[DFT-PBEsol] Si4CGe3 in Cm, #8: average nearest-neighbor distance for germanium atoms = 2.225 Å
[DFT-r2SCAN] Y4Mg6SiGe3 in P1, #1: average nearest-neighbor distance for germanium atoms = 2.531 Å
[DFT-r2SCAN] SnGe2Si3C2 in Pm, #6: average nearest-neighbor distance for germanium atoms = 2.104 Å, average nearest-neighbor distance for tin atoms = 2.198 Å
[DFT-r2SCAN] SnSi2Ge3C2 in Pmm2: average nearest-neighbor distance for germanium atoms = 2.280 Å